DFT results

HfNb₂B₄ (Immm) / PET-OMAD-S (machine-learned potential) / bulk modulus: 233 GPa